Computed values

Formula; Symmetry; Theory; Result
Sr6Se5S; C2/m; r2SCAN+rVV10; "gap slope with pressure -44.0 meV/GPa; computed gap slope with log volume 2.11 eV; computed least direct gap slope with log volume 1.55 eV; hydrostatic bulk modulus 47.9 GPa"
hexagonal PdBaTe; P-6m2, no. 187; r2SCAN+rVV10; "gap slope with pressure 18.7 meV/GPa; computed gap slope with log volume -1.03 eV; computed least direct gap slope with log volume -1.08 eV; hydrostatic bulk modulus 55.3 GPa"
rhombohedral HfP₂S₆; R3, no. 146; r2SCAN+rVV10; "gap slope with pressure -138 meV/GPa; computed gap slope with log volume 2.58 eV; computed least direct gap slope with log volume 3.08 eV; hydrostatic bulk modulus 18.7 GPa"
triclinic Rb₂B₄O₇; P-1, no. 2; r2SCAN; "gap slope with pressure 116 meV/GPa; computed gap slope with log volume -5.57 eV; computed least direct gap slope with log volume -5.62 eV; hydrostatic bulk modulus 47.8 GPa"
monoclinic C₁₀H₅Cl₄NS₂; P2₁, no. 4; r2SCAN+rVV10; "gap slope with pressure -91.7 meV/GPa; computed gap slope with log volume 0.97 eV; computed least direct gap slope with log volume 0.63 eV; hydrostatic bulk modulus 10.6 GPa"
Bi2MnInO6; P1; r2SCAN+U; "gap slope with pressure -34.6 meV/GPa; computed gap slope with log volume 2.85 eV; computed least direct gap slope with log volume 1.79 eV; log moment slope with log volume 0.13; hydrostatic bulk modulus 82.4 GPa"
orthorhombic Al₄SrO₇; Pmn2₁, no. 31; r2SCAN; "gap slope with pressure 73.9 meV/GPa; computed gap slope with log volume -3.21 eV; computed least direct gap slope with log volume -3.99 eV; hydrostatic bulk modulus 43.5 GPa"
cubic CoMgNaH₆; F-43m, no. 216; r2SCAN; "gap slope with pressure 6.0 meV/GPa; computed gap slope with log volume -0.35 eV; computed least direct gap slope with log volume -0.35 eV; hydrostatic bulk modulus 58.0 GPa"
monoclinic ZnK₂Br₃Cl; P2₁/m, no. 11; r2SCAN+rVV10; "gap slope with pressure -35.5 meV/GPa; computed gap slope with log volume 0.50 eV; computed least direct gap slope with log volume 0.44 eV; hydrostatic bulk modulus 14.2 GPa"
triclinic C₆H₁₅ClN₂S; P-1, no. 2; r2SCAN+rVV10; "gap slope with pressure -25.6 meV/GPa; computed gap slope with log volume 0.34 eV; computed least direct gap slope with log volume 0.38 eV; hydrostatic bulk modulus 13.1 GPa"
monoclinic RhSr₂F₇; P2₁/c, no. 14; r2SCAN; "gap slope with pressure 22.3 meV/GPa; computed gap slope with log volume -1.47 eV; computed least direct gap slope with log volume -1.49 eV; hydrostatic bulk modulus 65.7 GPa"
tetragonal ordered Mg₀.₅Zn₀.₅Te; P-4m2, no. 115; r2SCAN+rVV10; "gap slope with pressure 78.3 meV/GPa; computed gap slope with log volume -3.49 eV; computed least direct gap slope with log volume -3.49 eV; hydrostatic bulk modulus 44.6 GPa"
triclinic CrMnLa₂O₆; P-1, no. 2; r2SCAN+U; "gap slope with pressure -16.9 meV/GPa; computed gap slope with log volume 2.79 eV; computed least direct gap slope with log volume 2.33 eV; log moment slope with log volume 0.27; hydrostatic bulk modulus 165 GPa"
orthorhombic ZrGeF₆; Cmme, no. 67; r2SCAN+rVV10; "gap slope with pressure -98.5 meV/GPa; computed gap slope with log volume 3.44 eV; computed least direct gap slope with log volume 3.44 eV; hydrostatic bulk modulus 34.9 GPa"
tetragonal GaHg₂AgS₄; I-42m, no. 121; r2SCAN; "gap slope with pressure 35.2 meV/GPa; computed gap slope with log volume -2.21 eV; computed least direct gap slope with log volume -2.21 eV; hydrostatic bulk modulus 62.8 GPa"
K3TiCl6; P21/c; r2SCAN+U+rVV10; "gap slope with pressure 21.1 meV/GPa; computed gap slope with log volume -0.47 eV; computed least direct gap slope with log volume -0.54 eV; log moment slope with log volume 0.11; hydrostatic bulk modulus 22.3 GPa"